Simulation summary

delta1-MoN by revTPSS → N(E) within ~0.4 eV of EF 0.567 states/eV per atom
tetragonal Fe₂Pt₅Ni₃ [P4/mmm], Ir_Pt (site 2 of 3), 20% Ir substitution by r2SCAN+rVV10 → N(E) within ~0.4 eV of EF 0.895 states/eV per atom, spin polarization ratio near the Fermi energy -43.20 %, total magnetic moment per cell 11.41 μB, largest on-site spin moment 3.291 μB
tetragonal USAs [P4/nmm], V_S×, 24 atoms/cell by rVV10 → N(E) within ~0.4 eV of EF 1.554 states/eV per atom, spin polarization ratio near the Fermi energy 67.55 %, total magnetic moment per cell 19.13 μB, largest on-site spin moment 2.026 μB
tetragonal Sr₂Ag₅Ga₃ [P-4m2] by DFT-PBEsol → N(E) within ~0.4 eV of EF 0.362 states/eV per atom
rhombohedral Co₃Cu₄ [R3] by v2-sregTM → N(E) within ~0.4 eV of EF 0.737 states/eV per atom, spin polarization ratio near the Fermi energy -58.32 %, largest on-site spin moment 1.671 μB
monoclinic Y₂Pt₂In₃ [C2/m] by DFT-HSE06 → N(E) within ~0.4 eV of EF 0.511 states/eV per atom
rhombohedral LiRhF₆ [R-3], Fe_Rh, 1/4 substitution by vdW-DF → N(E) within ~0.4 eV of EF 0.417 states/eV per atom, spin polarization ratio near the Fermi energy -84.17 %, total magnetic moment per cell 9 μB, largest on-site spin moment 2.294 μB
fluorite-type PtAl₂ [Fm-3m], Co_Al, 1/16 substitution by DFT-HSE06 → N(E) within ~0.4 eV of EF 0.343 states/eV per atom, spin polarization ratio near the Fermi energy -1.89 %, total magnetic moment per cell 2.211 μB, largest on-site spin moment 2.160 μB
tetragonal ordered Mg₁.₅Zn₀.₅Au [P4/mmm], V_Au×, 24 atoms/cell by HSE12s → N(E) within ~0.4 eV of EF 0.256 states/eV per atom
CaLa2CoBi [P4/mmm], neutral Bi interstitial, 30-atom cell by DFT-HSE06 → N(E) within ~0.4 eV of EF 0.497 states/eV per atom
trigonal W₂TiSiC₄ [P3m1], N_C (next to 4 W), 1/16 substitution by r2SCAN+rVV10 (remark: doubtful: the average over energy may be far from the value at the Fermi level itself, and can even change the other way) → N(E) within ~0.4 eV of EF 0.393 states/eV per atom
monoclinic TaV₅C₆ [C2/m] by rev-vdW-DF2 → N(E) within ~0.4 eV of EF 0.556 states/eV per atom
trigonal VTaC₂ [P3], Nb_Ta (site 3 of 3), 1/9 substitution by DFT-r2SCAN → N(E) within ~0.4 eV of EF 0.446 states/eV per atom
α-TiCr₂, Ca_Ti, 1/8 substitution by AM05 → N(E) within ~0.4 eV of EF 0.919 states/eV per atom
monoclinic Pt₄SSe₆Te [Cm] by r2SCAN+rVV10 (remark: doubtful) → N(E) within ~0.4 eV of EF 0.209 states/eV per atom
Ta₂Te₃, nanosheet by DFT-HSE06 (remark: doubtful) → N(E) within ~0.4 eV of EF 0.218 states/eV per atom
hexagonal Y₃MnAl₃Si₂ [P-62m], Sc_Y, 1/9 substitution by rVV10 (remark: not the ground state) → N(E) within ~0.4 eV of EF 0.492 states/eV per atom, spin polarization ratio near the Fermi energy -42.64 %, total magnetic moment per cell 5.074 μB, largest on-site spin moment 1.982 μB
L21 MnFe₂Si, Pt_Si, 1/8 substitution by vdW-DF-cx → N(E) within ~0.4 eV of EF 0.964 states/eV per atom, spin polarization ratio near the Fermi energy 65.77 %, total magnetic moment per cell 20.48 μB, largest on-site spin moment 2.347 μB
In4BN2As3 [Cm] by DFT-r2SCAN → N(E) within ~0.4 eV of EF 0.136 states/eV per atom
ZrRhGa [P-62m] by DFT-r2SCAN (remark: doubtful: the cell's symmetry or starting geometry may have kept it from a lower structure) → N(E) within ~0.4 eV of EF 0.530 states/eV per atom
trigonal Sn₃Ge₇Si₂ [P3m1], V_Ge× (site 2 of 7), 36 atoms/cell by DFT-r2SCAN → N(E) within ~0.4 eV of EF 0.208 states/eV per atom
BaCoGa4 [Pmma] by DFT-PBEsol → N(E) within ~0.4 eV of EF 0.465 states/eV per atom
Ti6RhNi5 [C2/m] by DFT-r2SCAN → N(E) within ~0.4 eV of EF 1.048 states/eV per atom
trigonal Ca₃AuAl₃Ge₂ [P31m], Tl_Al, 1/9 substitution by DFT-r2SCAN → N(E) within ~0.4 eV of EF 0.170 states/eV per atom
cubic Sr₂TiAlO₆ [Fm-3m] by MS1 → N(E) within ~0.4 eV of EF 0.443 states/eV per atom
orthorhombic Ca₅Ir₃S₄O₈ [Amm2] by DFT-r2SCAN (remark: doubtful: the cells may be in different spin or electronic states, so their differences needn't come from the stated change) → N(E) within ~0.4 eV of EF 0.469 states/eV per atom
filled skutterudite BaOs₄Sb₁₂, Xeᵢ×, 34 atoms/cell by DFT-HSE06 (remark: doubtful: the cell, or its vacuum, may be too small for this result) → N(E) within ~0.4 eV of EF 0.233 states/eV per atom
La2Ag2SiSn [P3m1], neutral Si vacancy, 24-atom cell by DFT (LDA) (remark: doubtful: the cells may differ in a second way, such as a distortion that only some of them made, so their differences needn't come from the stated change) → N(E) within ~0.4 eV of EF 0.538 states/eV per atom
MgCu6Si2 [P4/mmm], neutral Mg interstitial, 36-atom cell by DFT-PBEsol → N(E) within ~0.4 eV of EF 0.286 states/eV per atom
LaScAl2 [Fm-3m] by HSE12 → N(E) within ~0.4 eV of EF 0.299 states/eV per atom
TaSi2 [P3212], Mn substituting for Ta, 1 in 9 by HISS → N(E) within ~0.4 eV of EF 0.191 states/eV per atom
monoclinic Mg₆Pt₅Au [P2/m], Sn_Mg (next to 2 Au, 4 Mg and 6 Pt), 1/12 substitution by SOGGA11 → N(E) within ~0.4 eV of EF 0.273 states/eV per atom